HSE06//r2SCAN+rVV10 run on initially bare Si(100), with buckled dimers (p(2×2)), after adsorbing 1.7 S per nm², 1.18 nm² cell (remark: r2SCAN+rVV10 missed its lab check on level shifts) finished: HOMO level of the slab's upper half relative to vacuum = -5.66 eV, CBM of the slab's upper half vs. vacuum = -4.69 eV
B3LYP-D4/C-PCM with no outer waters run on [Ge(C₂H₄NO₂)₂(OH)₃]⁻ in aqueous solution, octahedral, singlet, ligand bound by 2 amine N and 1 carboxyl O; ligand, in any protonation state: glycinate finished: Ge–O(carboxyl) bond length = 1.989 Å, r_min(Ge–N_amine) = 2.067 Å, longest Ge–amine N bond length = 2.106 Å, shortest germanium–hydroxide bond length = 1.850 Å, largest Ge–O(hydroxido) bond distance = 1.865 Å
r2SCAN ΔSCF on r2SCAN+rVV10 geometries run on dehydrated amorphous SiO₂ surface exposing strained silicon atoms and bearing 1.4 free OH groups per square nanometer, C atom (bonded to 2 H, O and C; one of 3 alike) of intact adsorbed (3-aminopropyl)triethoxysilane, surface concentration Γ = 0.69 nm⁻² (remark: its lab check passed, but had no case like this; one small patch, and a learned potential made the glass; the surface is metastable, as it has a lower form) finished: C 1s BE (vs. E_vac of the adsorbate-free surface, one-point calibration to experiment) = 292.63 eV
r2SCAN ΔSCF run on monoclinic hafnium oxide [P2₁/c], copper–lutetium defect pair (Cuᵢ–Lu_Hf), charge +2, atom: Lu with 7 O at 2.14 to 2.31 Å, part of the defect (remark: such values missed their lab check, which had only other elements) finished: ΔEB(Lu 4d) relative to Lu_Hf (q = -1) = 0.84 eV, initial-state contribution to the Lu 4d core-level shift relative to substitutional Lu on the Hf site in charge state -1 = 0.86 eV, final-state relaxation contribution to the Lu 4d BE shift (reference: Lu on the Hf sublattice at charge -1) = -0.02 eV